First-principles data

r2SCAN meta-GGA predicts that Ba4Cu3Zn [Pmm2] has an Im ε_inter at ħω = 3 eV of 4.6 and an Im ε_inter at ħω = 5 eV of 2.4.

r2SCAN meta-GGA gives PdNiHf4 [P4/mcc] an Im ε_inter at ħω = 0.5 eV of 121, an Im ε_inter at ħω = 0.75 eV of 92, an Im ε_inter at ħω = 1 eV of 60, an Im ε_inter at ħω = 1.25 eV of 43, an Im ε_inter at ħω = 1.5 eV of 32 and an Im ε_inter at ħω = 2 eV of 19.